DFT results

cubic tetrairon nitride (110)/cubic aluminum antimonide (110) interface
functional: r²SCAN+rVV10
shortest distance across: 2.49 Å
interface dipole: -0.518 eV

AlB2-type yttrium disilicide (10-10)/hexagonal boron nitride (0001) interface
functional: r²SCAN+rVV10
shortest distance across: 3.37 Å
interface dipole: 0.397 eV